DFT results

HSE06 run on monoclinic HfO₂, Ag substituting for Hf (Ag_Hf), total magnetic moment 1 μB for q = +2 and 0 μB for q = +1, metastable configuration at q = +1 (remark: the host also self-traps holes; such energies were too low in their lab check) finished: vertical photoionization energy (hole release from charge +2) = 1.39 eV